amorphous InGaZnO4 generated with a cooling rate of 270 K/ps, O atom (bonded to 2 In and 1 Ga; to 2 In, 1 Ga and 1 Zn without the defect; 3.46 Å from the defect) at interstitial H (charge +1; as a hydroxyl; nearest metals Zn at 2.6 Å, Zn at 2.6 Å, Zn at 2.7 Å, In at 2.9 Å and Ga at 3.1 Å) by DFT (r2SCAN) (remark: such values missed their lab check; a learned potential made the glass) => oxygen-17 quadrupolar coupling C_Q 3.05 MHz, ηQ 0.72